Calculated properties

PBEsol gives NiAgIn4 (P4/mmm) a V/N of 21.2 Å³ per atom.
LDA gives Sc3Ga4Si2 (P-62m, #189) a density of states N(E) averaged over approximately E_F ± 0.2 eV of 0.404 states/eV per atom.
r2SCAN gives Cs2GeCl5Br (I4mm, #107) (uniaxial strain ∥ [110]: +1.6%) a lowest optical-branch frequency at the BZ center (negative for an imaginary mode) of 46.56 cm-1.
TPSS gives TiTaW4 (Cmmm, #65) (remark: doubtful: it includes the strain energy of another functional's geometry) a ΔE_f of -0.09 eV/atom.